Computed values

Crystal	Symmetry	Case	Method	Result
HoO4V	I4_1/amd	at 300 K	DFT-r2SCAN	lattice thermal conductivity along the a axis 7.5 W m-1 K-1; b-axis lattice thermal conductivity 7.5 W m-1 K-1; lattice thermal conductivity κl in the c direction 9.4 W m-1 K-1
ClF6Na3Sn2	R-3c	-	DFT-r2SCAN	r.m.s. amplitude of thermal vibration of Na along the c-axis at T = 298 K 0.159 Å; rms thermal displacement of Na atoms normal to the c axis at 298 K 0.136 Å; r.m.s. amplitude of thermal vibration of Sn along the c-axis at T = 298 K 0.129 Å; rms thermal displacement of Sn atoms normal to the c axis at 298 K 0.141 Å; r.m.s. amplitude of thermal vibration of Cl along the c-axis at T = 298 K 0.149 Å; rms thermal displacement of Cl atoms normal to the c axis at 298 K 0.215 Å
F3KOTe	P4_2/n	-	DFT-r2SCAN	ε_inf 2.53; ionic contribution to the dielectric constant 6.21; index of refraction 1.59; birefringence δ 0.028; normal-incidence reflectivity from ε∞ 0.052; clamped-ion polarisability 8.07 Å³ per formula unit
CrFeMg14O16	Pmmm	-	r²SCAN+U and HSE06	static relative permittivity 10.5